SCAN predicts that La3Te4 (space group I-43d) has a heat of formation of -1.77 eV/atom.